Calculated properties

With MACE-MPA-0 (machine-learned potential), we obtain for Mg3ZnSe4 (Cm) a Debye temperature from elastic constants of 256.7 K. Calculations on SrGaPO (P3m1, trigonal) with DFT-PBEsol yield a Debye temperature from elastic constants of 371.9 K. With DFT-PBEsol, we obtain for IrTaO4 (I41md) a Debye temperature from elastic constants of 428.7 K. Calculations on Ga4AlSb5 (Imm2, orthorhombic) with MACE-MPA-0 (machine-learned potential) yield a Debye temperature from elastic constants of 239.6 K. Calculations on MgZnSe2 (Pna2_1, orthorhombic) with PET-OMat-S+D3(BJ) (machine-learned potential) yield a Debye temperature from elastic constants of 249.7 K. Calculations on CdBeSe2 (I-42d) with DFT-r2SCAN yield a Debye temperature from elastic constants of 281.9 K. With DFT-PBEsol, we obtain for Ca3S2Te (P-3m1, trigonal) a Debye temperature from elastic constants of 360.8 K. With DFT-PBEsol, we obtain for Ra3BaO4 (Cmmm, orthorhombic) a Debye temperature from elastic constants of 238.7 K. With DFT-PBEsol, we obtain for KGeP (R3m, rhombohedral) a Debye temperature from elastic constants of 329.1 K. Calculations on Mo3Nb (Cmcm) with DFT-PBEsol yield a Debye temperature from elastic constants of 441.9 K. Calculations on ScIn2AlN4 (Cmmm, orthorhombic) with DFT-PBEsol yield a Debye temperature from elastic constants of 621.9 K. With DFT-PBEsol, we obtain for Pb4SSeTe2 (R3m) a Debye temperature from elastic constants of 198.5 K. With DFT (LDA), we obtain for Rb2KTlCl4 (P2/m, monoclinic) a Debye temperature from elastic constants of 172.9 K. Calculations on BaPbCu4O6 (C2/m, monoclinic) with SevenNet-0 (machine-learned potential) yield a Debye temperature from elastic constants of 313.8 K. Calculations on A7 phosphorus (R-3m, rhombohedral) with DFT-PBEsol yield a Debye temperature from elastic constants of 585.1 K. When P (red) is measured, the Debye temperature is 800 K (298 K). Calculations on Mn4Fe2AlPb (I4/mmm, tetragonal) with DFT-r2SCAN (remark: doubtful) yield a Debye temperature from elastic constants of 349.1 K. Calculations on Rb4RuO4 (C2/m, monoclinic) with DFT-PBEsol yield a Debye temperature from elastic constants of 217.4 K. Calculations on Ge2N2O (Cmc2_1, orthorhombic) with DFT-PBEsol yield a Debye temperature from elastic constants of 497.8 K. Calculations on Y2PtTe (R-3m, rhombohedral) with DFT-PBEsol yield a Debye temperature from elastic constants of 221.5 K. With DFT-PBEsol, we obtain for Zr2WIn (P4/mmm, tetragonal) a Debye temperature from elastic constants of 283.5 K. Calculations on LiFeCl4 (I-4, tetragonal) with HISS (remark: doubtful: it relaxed to a cell whose proportions differ from the given one's by over 8%) yield a Debye temperature from elastic constants of 119.8 K. With DFT-PBEsol, we obtain for MgSc2Au (Fm-3m) a Debye temperature from elastic constants of 279.2 K. With DFT-HSE06, we obtain for YNi2In (R-3m, rhombohedral) a Debye temperature from elastic constants of 289.1 K. With DFT-PBEsol, we obtain for Cu2MgSiTe4 (I-42m, tetragonal) a Debye temperature from elastic constants of 221.4 K. With DFT-PBEsol, we obtain for LaInSe2 (R-3m) a Debye temperature from elastic constants of 198.8 K. With DFT-PBEsol, we obtain for TaRh2Zn (I4/mmm) a Debye temperature from elastic constants of 361.6 K. With DFT-HSE06, we obtain for NaSeO4 (P-1) a Debye temperature from elastic constants of 289.8 K. Calculations on Hf2WIn (P4/mmm, tetragonal) with DFT-PBEsol yield a Debye temperature from elastic constants of 268.3 K. With PET-OMAD-S (machine-learned potential), we obtain for Hf3TiS8 (R-3m, rhombohedral) a Debye temperature from elastic constants of 274.9 K. With DFT-PBEsol, we obtain for CdPt3O6 (Cmmm) a Debye temperature from elastic constants of 377.7 K. Calculations on TaZr2MoP4 (Pmm2) with DFT-PBEsol yield a Debye temperature from elastic constants of 463.3 K. Calculations on Ca2HfZrAs4 (P2/m) with DFT-PBEsol yield a Debye temperature from elastic constants of 333.8 K.